Simulation summary

Task: estimate the DFT-LDA result for the (101) facet of ScZrTe (P4/nmm) (10.9 Å thick film).
Answer: DOS near E_F (about ±0.2 eV) 1.232 states/eV per atom

Q: What does MS-PBEl give for Li2CdSb (Fm-3m)?
A: The DOS near E_F (about ±0.2 eV) is 0.268 states/eV per atom.

Task: estimate the r2SCAN meta-GGA result for the (11-20) facet of BaCu2In (R-3m) (6.7 Å thick film).
Answer: DOS near E_F (about ±0.2 eV) 0.781 states/eV per atom

Q: What does BEEF-vdW give for the (100) facet of CaNiAsN (P4/nmm) (7.3 Å thick film)?
A: The DOS near E_F (about ±0.2 eV) is 0.519 states/eV per atom.

Task: estimate the LDA (VWN) result for the (110) facet of ScAg8 (I4/mmm) (12.2 Å thick film).
Answer: DOS near E_F (about ±0.2 eV) 0.497 states/eV per atom

Q: What does r2SCAN meta-GGA give for the (100) facet of Cu5Sn (Cmmm) (5.7 Å thick film)?
A: The DOS near E_F (about ±0.2 eV) is 0.350 states/eV per atom.

Q: What does r²SCAN+D3(BJ) give for the (010) facet of Y2PtGa2 (C2/m) (6.4 Å thick film)?
A: The DOS near E_F (about ±0.2 eV) is 0.806 states/eV per atom.

Task: estimate the r²SCAN+D3(BJ)+SOC result for HfTa2C2 (Immm).
Answer: DOS near E_F (about ±0.2 eV) 0.280 states/eV per atom

Task: estimate the HSE12s result for La4Ir2Rh (C2/m).
Answer: DOS near E_F (about ±0.2 eV) 0.516 states/eV per atom

Task: estimate the LDA (VWN) result for the (110) facet of FePtCu (Imm2) (8.6 Å thick film).
Answer: DOS near E_F (about ±0.2 eV) 0.706 states/eV per atom, spin polarisation near the Fermi level -50.61 % and max. atomic spin moment m_s 2.967 Bohr magnetons

Q: What does DFT (PBEsol) give for a (100) slab of Ta3V2C5 (film thickness ~9 Å, {211}-oriented with respect to the parent cubic axes, W in place of the outermost Ta)?
A: The DOS near E_F (about ±0.2 eV) is 0.441 states/eV per atom.

Q: What does r²SCAN+D3(BJ)+SOC give for the (010) surface of Pt5In (Cmmm) (6.0 Å film) (remark: doubtful)?
A: The DOS near E_F (about ±0.2 eV) is 0.983 states/eV per atom.

Q: What does HSE06 hybrid DFT give for the (100) surface of Pd13Ni2 (P-1) (9.3 Å film)?
A: The DOS near E_F (about ±0.2 eV) is 0.464 states/eV per atom, the spin polarisation near the Fermi level is -58.38 % and the max. atomic spin moment m_s is 1.536 Bohr magnetons.

Task: estimate the DFT-LDA result for the (101) facet of Ti3Zn2Ga (P4/mmm) (8.1 Å thick film).
Answer: DOS near E_F (about ±0.2 eV) 1.413 states/eV per atom

Task: estimate the HSE12s result for SrLa2 (P-3m1).
Answer: DOS near E_F (about ±0.2 eV) 1.154 states/eV per atom and Fermi-surface average of v_F 2.631 10⁵ m/s

Q: What does MS-PBEl give for Mg2AuAg (Fm-3m)?
A: The DOS near E_F (about ±0.2 eV) is 0.266 states/eV per atom and the Fermi-surface average of v_F is 12.84 10⁵ m/s.

Q: What does TM give for the (11-20) surface of Bi2AsS (R-3m) (4.0 Å film)?
A: The DOS near E_F (about ±0.2 eV) is 0.381 states/eV per atom.

Q: What does HISS give for the (110) facet of MgNbCo2 (Fm-3m) (4.2 Å thick film)?
A: The DOS near E_F (about ±0.2 eV) is 0.335 states/eV per atom, the spin polarisation near the Fermi level is -49.58 % and the max. atomic spin moment m_s is 1.645 Bohr magnetons.

Task: estimate the DFT (PBEsol) result for the (001) facet of V2NiSi2 (C2/m) (22.8 Å thick film).
Answer: DOS near E_F (about ±0.2 eV) 0.683 states/eV per atom

Task: estimate the DFT (PBEsol) result for the (100) surface of HfZrNb2Sn2 (I4mm) (8.0 Å film).
Answer: DOS near E_F (about ±0.2 eV) 1.230 states/eV per atom

Q: What does r2SCAN meta-GGA give for the (110) facet of MgScCuZn (F-43m) (4.5 Å thick film)?
A: The DOS near E_F (about ±0.2 eV) is 0.582 states/eV per atom.

Q: What does DFT (PBEsol) give for GeSi3C (R-3m)?
A: The DOS near E_F (about ±0.2 eV) is 0.073 states/eV per atom, the arithmetic mean of the Voigt and Reuss shear moduli is 63.97 GPa, the polycrystalline Young's modulus (Hill) is 157.5 GPa, the elastic constant C11 is 171.6 GPa, the elastic constant C12 is 44.88 GPa and the elastic constant C13 is 51.06 GPa.

Q: What does HSE06 hybrid DFT give for CuGaGe (F-43m)?
A: The DOS near E_F (about ±0.2 eV) is 0.276 states/eV per atom and the Fermi-surface average of v_F is 12.60 10⁵ m/s.

Q: What does HISS give for the (101) facet of Fe4Rh5Zn (P4/mmm) (11.6 Å thick film)?
A: The DOS near E_F (about ±0.2 eV) is 0.160 states/eV per atom, the spin polarisation near the Fermi level is 13.73 % and the max. atomic spin moment m_s is 3.732 Bohr magnetons.